ordered Sn₀.₂₅Si₀.₇₅ in Cm, +3% isotropic strain within the (001) plane
functional: r²SCAN-L
strain energy: 17.89 meV per atom
average in-plane stress (σxx + σyy)/2 (tensile > 0): 4.180 GPa

HfMo₂O₈ (hafnium molybdate) in P3̄m1, -3.6% isotropic strain within the (0001) plane
functional: r²SCAN+rVV10
strain energy: 12.86 meV per atom
average in-plane stress (σxx + σyy)/2 (tensile > 0): -4.023 GPa

MgAl₂O₄ (magnesium aluminate) in Cmcm, under uniaxial strain of +0.5% in the [001] direction
functional: GGA-PBEsol
strain energy: 0.233 meV per atom
uniaxial normal stress (compression negative): 1.732 GPa

hexagonal lanthanum oxide in P3̄m1, under +1.8% shear between [11̄00] and [0001]
functional: LDA
strain energy: 1.118 meV per atom
shearing stress: 1.272 GPa